According to r2SCAN, the (001) surface of NbAl3 (I4/mmm) (D022 structure, 17.1 Å slab, relaxed in the 1×1 cell, cut between atomic planes 2.14 Å apart, with Al outermost on one side and Nb and Al on the other, on the side cut with Al outermost, for the Al atom 2.13 Å below the outermost atom) (remark: may depend on the slab's thickness) has an out-of-plane displacement Δz from the bulk site (positive outward) of -0.02 Å, a lateral atomic relaxation from the bulk-truncated position of 0.00 Å, a partial charge from Bader analysis of 0.31 e and a closest Al-Nb contact of 2.71 Å.

According to rev-vdW-DF2, the (0001) surface of Ti5Si3 (P63/mcm) (outer planes as cut: Ti3Si3/Ti2/Ti3Si3/Ti2 at depths of 0.0/1.3/2.6/3.8 Å) (remark: not checked against measurements) has a WF of 4.54 eV. Experimentally, Ti5Si3 (P63/mcm) has a work function of 3.71 eV.

At the r²SCAN+rVV10 level, the reaction O-H* + HfCl4 → O-HfCl3* + HCl at a full inhibitor layer of iodoethane (bound by EtI → C2H5* + I*; 1.7 per nm²) on a-HfO2 (6.7 OH/nm²) (supercell area of 1.19 nm²) (remark: not checked against measurements; one patch of a glass that a learned potential made) shows a saddle-point energy relative to the isolated reactants of -0.54 eV, an activation barrier from the adsorbed state of 1.20 eV, an ETS(inhibited) − ETS(uninhibited), each at its best site of 1.11 eV, a ΔE, separated reactants → adsorbed products of -0.72 eV and a reaction energy between isolated reactants and isolated products of -0.54 eV.

At the LDA level, α-PbO2-type TiO2 co-doped with 1 Sr on Ti sites and 2 F on O sites in 16 formula units (relaxed to zero stress, lowest-energy configuration sampled) (remark: the same calculation in r2SCAN+rVV10 missed its lab check; the rutile cell can't hold a distortion that may lower it; the α-PbO2-type cell is partly reconstructed; these methods wrongly put other TiO2 phases below rutile; the α-PbO2-type cell's phonons weren't tested) shows a relative phase energy E − E(rutile) of -49.6 meV per formula unit.

At the rev-vdW-DF2//r²SCAN+rVV10 level, the reaction BCl3 → BCl2* + Cl* (dissociative adsorption) on bare W(110) (1.13 nm² cell) (remark: not checked against measurements) shows an E_ads before reaction (negative = bound) of -2.06 eV, a reaction energy from separated reactants to product of -2.86 eV and a best-site reaction energy, separated reactants to product (best of the sites found) of -3.02 eV.

At the B3LYP-D4/C-PCM level, the third transition state in the aqueous cleavage of the Si-N bond of Si(NHSiH3)(OSiH3)(OH)-NHSiH3 (a cluster model of silicon oxynitride) by water (3 further explicit waters, in pure water, associative path; at this point: Si-N breaks) shows a r(Si–N_leaving) of 2.499 Å and an imaginary frequency (absolute value) of 108 cm^-1.

At the PBE0-D3(BJ)//ωB97X-D3(BJ) level, the gas-phase dissociative ionization e⁻ + GeMe3(NHtBu) → GeMe2(NHtBu)⁺ + CH3 + 2 e⁻ (remark: not checked against measurements) shows a 0 K thermochemical limit for the reaction of 8.85 eV.

According to r²SCAN+rVV10//rev-vdW-DF2, the reaction Ir(C2H4)2(acac)* → Ir(C2H4)2* + acac* on Ir(111) (acac: acetylacetonate) (remark: this method puts whole depositions too far uphill) has a reaction energy E_rxn, non-interacting separate adsorbates of -0.61 eV.

At the r²SCAN on r²SCAN+rVV10 geometries level, the adsorbed product of the step O-SiMe2(NMe2)* + H → O-SiMe2(NMeCH2)* + H2 (earlier: SiMe2(NMe2)2 binds at O-H and loses NMe2 as HNMe2) on SiO2(101) (α-cristobalite, single SiOH: 4.9 nm⁻²) (adsorption density 0.61 nm⁻²) (remark: the product may have lower forms) shows an adsorption-induced vacuum level shift ΔE_vac (relative to the surface without adsorbate) of -0.38 eV.

According to HSE06-D3(BJ)//r²SCAN+rVV10, the reaction O-H* + Hf(NMe2)4 → O-Hf(NMe2)3* + HNMe2 (Hf(NMe2)4 = tetrakis(dimethylamido)hafnium) at a full inhibitor layer of (dimethylamino)trimethylsilane (bound by SiMe3(NMe2) + H* → SiC3H9* + C2H7N; 2.7 per nm²) on model native oxide of W: a-WO3, 4.1 OH nm⁻² (supercell area of 1.46 nm²) (remark: not checked against measurements; a surface atom is drawn up, over an unknown barrier; one patch of a glass that a learned potential made) has a ΔE, separated reactants → adsorbed products of 0.07 eV and a reaction energy between isolated reactants and isolated products of 1.06 eV.

At the PBE0-D3(BJ)//ωB97X-D3(BJ) level, the gas-phase dissociative ionization e⁻ + CF3C≡CF → CF3⁺ + C2F + 2 e⁻ (parent molecule: tetrafluoropropyne) shows a 0 K thermochemical limit for the reaction of 14.36 eV.

At the r²SCAN+rVV10 level, the reaction Br* + H* → HBr(g) (recombinative desorption) at the two atoms of one dimer (Si-Br and Si-H) on otherwise passivated Si(001)-(2×1):Cl surface (simulation cell of area 2.36 nm²) (remark: the saddle may be that of another motion) shows a zero-point correction to the activation barrier of -0.05 eV.

According to B2GP-PLYP-D3(BJ)//ωB97X-D3(BJ), gaseous Mo(C4H6)(CO) (name: (butadiene)(carbonyl)molybdenum) (remark: not checked against measurements) has an ionization energy without geometry relaxation of 6.99 eV and an electron affinity (vertical) of 0.77 eV.

At the HSE06 ΔSCF on r²SCAN+rVV10 geometries level, a Ru atom (bonded to 10 C) of gaseous bis(ethylcyclopentadienyl)ruthenium (Ru(EtCp)2) (molecule in isolation) (remark: its lab check passed, but lacked some of these elements; less sure for a transition metal in a compound) shows a core-level Ru 3d5/2 binding-energy shift (relative to Ru bonded to 10 C in gaseous RuCp2) of -0.28 eV.

At the harmonic transition-state theory on r²SCAN+rVV10//rev-vdW-DF2 level, the bond-breaking step that turns adsorbed SiCl2F2 into adsorbed SiClF2 plus chlorine adatom on Ni/Si-terminated NiSi(111) (remark: the same calculation in rev-vdW-DF2 missed its lab check on barriers) shows a log10 of the rate constant of the forward reaction in s⁻¹ at 200 °C of 5.3, a log10 of the rate constant of the forward reaction in s⁻¹ at 300 °C of 6.5, a log10 of the rate constant of the forward reaction in s⁻¹ at 400 °C of 7.3, a log10 of the reverse rate constant in s⁻¹ at 300 °C, per site at unit coverages of -6.6 and a common logarithm of the reaction probability per molecule striking the surface from the gas at 300 °C of -6.7.

According to HSE06-D3(BJ)//r²SCAN+rVV10, the reaction C6H11O* + H* → C6H12O at a full inhibitor layer of 3-hexyne (bound by hexyne + H* → C6H11*; 2.8 per nm²) on Cu2O(100) with 5.6 bridging OH per nm² (a model of copper's native oxide) (1.43 nm² cell) (remark: r2SCAN+rVV10 missed its lab check on layers' densities and losses) has an activation energy of 1.59 eV, an energy of reaction to the adsorbed products of 1.60 eV, a reaction energy to the separated products of 3.12 eV and an E_des of the gaseous product of 1.52 eV.

At the scalar-relativistic MP2 level, an isolated pair of neutral Cr and Ga atoms (lowest electronic state found, head-on collision, by centre-of-mass energy) (remark: not checked against measurements) shows a closest-approach distance at 3000 eV of 0.3742 Å.

At the PBE0-D3(BJ)//ωB97X-D3(BJ) level, the electron-induced loss of a singly charged bromine cation from gas-phase IrCl2Br leaving neutral IrCl2 and 2 free electrons (remark: not checked against measurements) shows a 0 K thermochemical limit for the reaction of 13.88 eV.

At the rev-vdW-DF2 level, the reaction CHCHCHCH(C)O* + O* → CHCCHCH(C)O* + OH* on Mo(111) (remark: not checked against measurements) shows a reaction energy E_rxn, non-interacting separate adsorbates of 0.65 eV.

At the scalar-relativistic MP2 level, the isolated neutral Te–W diatomic system (lowest state found, referenced to the free atoms) (remark: not checked against measurements; lacks spin-orbit coupling, which matters here; less sure, as one determinant describes the pair poorly) shows a pair potential V(r) at r = 2 Å of -0.090 eV and a pair potential V(r) at r = 2.2 Å of -2.362 eV.

At the transition-state theory on rev-vdW-DF2//r²SCAN+rVV10 level, the etch step *Al + *NH2 + HF(g) + HF(g) → *Al-F + HF(g) + NH3(g) (HF turning NH2 into NH3, with a second HF as the proton's relay) on AlN(10-10), with one NH2 on each top Al and one H on each top N (0.93 nm² cell) (remark: not checked against measurements; a higher saddle may lie on the way; the saddle covers only a later part of the step) shows a barrier-crossing rate constant from the first point on the reaction path at 25 °C, expressed as log10(k/s⁻¹) of 2.6, a barrier-crossing rate constant from the first point on the reaction path at 250 °C, expressed as log10(k/s⁻¹) of 6.8 and a barrier-crossing rate constant from the first point on the reaction path at 600 °C, expressed as log10(k/s⁻¹) of 9.0.

At the LAK on r²SCAN geometries level, an O atom (bonded to 3 In at 2.11 to 2.31 Å) in amorphous phase of In-Ga-Zn-O with 5:1:3 cation stoichiometry (pristine, quenched model 1) (remark: such values missed their lab check; a learned potential made the glass) shows a nuclear quadrupole coupling constant C_Q of ¹⁷O of -2.72 MHz.

According to r2SCAN, the 11 non-hydroxyl O atoms (those within 4 Å of the defect) at interstitial H (charge +1; as a hydroxyl; nearest metals Ga at 2.4 Å, Ga at 2.4 Å, Zn at 2.4 Å, Ga at 2.7 Å and Zn at 2.8 Å) in amorphous phase of In-Ga-Zn-O with 1:2:1 cation stoichiometry (remark: not checked against measurements; a learned potential made the glass; without the cell's charged background, about 0.2 eV higher per unit of positive charge) has a site-averaged initial-state O 1s CLBE shift relative to the same sites without the defect of 0.10 eV.

At the r2SCAN level, N replacing O next to Si replacing Ga in InGaZnO4 (IGZO) (P2/m) (Ga and Zn arranged in rows, 0 charge state, oxygen site bonded to 2 Ga at 1.90 Å and 2 Zn at 1.99–2.34 Å) shows an average Bader charge of 2 O atoms 2.1 Å from the defect center of -1.50 e, a Bader charge of one O atom 2.2 Å from the defect center of -1.49 e, a Bader charge of one Ga atom 2.5 Å from the defect center of 1.86 e, a Bader charge of one Zn atom 2.5 Å from the defect center of 1.28 e, a Bader charge of one Zn atom 2.6 Å from the defect center of 1.32 e and a Bader charge of one O atom 2.8 Å from the defect center of -1.30 e.

At the PBEsol level, a 6-atom Mo cluster on bare tetragonal W2N(001), of the β-Mo2N type (unreacted with the surface) (remark: the same calculation in r2SCAN+rVV10 missed its lab check; rests on an intact structure that is metastable against reacting with the surface; the surface is metastable, as it has a lower form) shows an energy of the heaped or upright form less the flat-lying form of 0.07 eV.

At the optB88-vdW//rev-vdW-DF2 level, the reaction Ir(Cp)* → Ir* + (Cp)* on Al/Ir-terminated IrAl(110) (remark: the same calculation in rev-vdW-DF2 missed its lab check; DFT didn't follow the whole path) shows an intrinsic activation energy of the surface step, from the adsorbed reactant of 1.49 eV.

According to RPBE//r²SCAN+rVV10, the removal of one surface atom as CO(g) on initially bare diamond(100), with symmetric dimers (2×1), after adsorbing 15.8 O per nm² (1.01 nm² cell) (remark: not checked against measurements; a rebuilt layer, which a real surface needn't reach; an upper bound; r2SCAN+rVV10's magnetism here may be an artefact) has a removal energy of the most easily removed site found, with surface species providing any ligands of 1.76 eV.

According to r2SCAN, the O self-interstitial in monoclinic zirconia (P21/c) (lowest-energy configuration for each charge state) (remark: not checked against measurements) has a relaxation volume in charge state 0 of 3.7 Å^3, a dE_f/dε for biaxial strain in the (001) plane, tension positive, q = 0 of -33 meV/% and a strain derivative of the defect formation energy under uniaxial tension along [100], charge state 0 of -8 meV/%.

According to r2SCAN, a Zn atom (bonded to 3 O; to 4 O without the defect; 1.83 Å from the defect) at an O vacancy (charge 0; the missing O was bonded to 1 In and 3 Zn; nearest metals In at 1.5 Å, Zn at 1.8 Å, Zn at 1.9 Å, Zn at 2.6 Å and Zn at 3.0 Å) in amorphous phase of In-Ga-Zn-O with 5:1:6 cation stoichiometry (remark: not checked against measurements; a learned potential made the glass; with the core hole its sign may differ) has a Zn 1s binding energy shift without final-state effects, relative to the Zn average in the defect-free film of 0.57 eV and a change in the atom's initial-state Zn 1s binding energy on introducing the defect of 0.94 eV.

At the r²SCAN+rVV10 level, tetragonal (P42/nmc) ZrO2 with N on 3.12% of the anion sites and H on 3.12% of the anion sites (stress-free, Zr32O60N2H2 cell) (remark: not checked against measurements) shows a Hill-averaged bulk modulus of 194 GPa and a polycrystalline shear modulus in the Hill approximation of 78 GPa.

According to HSE06, a dangling bond on nitrogen bridging two silicon atoms, with hydrogen introduced, near the interface of a Si4O5N2 film on (001)-oriented Si (a-Si4O5N2 side of interface 2, d = 4.5 Å) (remark: one site in one model; a lower structure may be missing; not checked against measurements) has a ΔE_rxn for passivation (ref. molecular H2, EF at Si midgap, neg. = exothermic) of -1.85 eV.

According to rev-vdW-DF2, the reaction cyclo[CCHCH2CH2CHCH]* → cyclo[CCHCH2CHCHCH]* + H* on Co(0001) (remark: not checked against measurements) has a reaction energy E_rxn, non-interacting separate adsorbates of -0.29 eV.